DFT results

Calculations on In2CaS4 [I422] with evGW0@r²SCAN yield a theoretical lowest direct band-gap energy E_dir of 3.778 eV. As measured, In2CaS4 (Fd-3m) has an optical gap of 2.03 eV (powder, direct, hydrothermal microspheres, UV-Vis DRS Tauc plot).
Calculations on WPbCu6Te8 [F-43m] with CAM-B3LYP yield a theoretical lowest direct band-gap energy E_dir of 2.115 eV.
Calculations on Ba2ZnWO6 [Fm-3m] with PBE0@PBE yield a theoretical lowest direct band-gap energy E_dir of 5.581 eV.
With DFT (PBEsol), we obtain for SnMg2K2Rb2Si [Amm2] (remark: doubtful: the gap is so narrow that the bands may be crossed or inverted) a theoretical lowest direct band-gap energy E_dir of 0.385 eV.